Simulation summary

formula	symmetry	theory	calculated energy band gap [eV]
tetragonal Ga2 In1 Na1 S4	I4/m, #87	HSE06	2.03